Computed values

At the hybrid DFT (HSE06) level, monoclinic ordered Cd$_{0.4}$Hg$_{0.4}$Zn$_{0.2}$Se$_{0.8}$S$_{0.2}$ (No. 8) shows a mixing enthalpy with respect to Cm Cd$_2$Hg$_2$ZnS$_5$ and Cm Cd$_2$Hg$_2$ZnSe$_5$ of 4.719 meV/atom.
At the hybrid DFT (HSE06) level, Cd2Hg2ZnSe2S3 (Cm) shows a mixing enthalpy with respect to Cm Cd$_2$Hg$_2$ZnS$_5$ and Cm Cd$_2$Hg$_2$ZnSe$_5$ of -0.819 meV/atom.